Simulation summary

vdW-DF-cx run on B1 TaC, (110) face, 7.9 Å thick layer finished: electronic density of states near the Fermi level (within about 0.2 eV) = 0.426 states/eV per atom
DFT-PBE run on ordered NiGe0.5Si0.5 (Pmm2), (110) face, 4.5 Å thick layer finished: electronic density of states near the Fermi level (within about 0.2 eV) = 0.411 states/eV per atom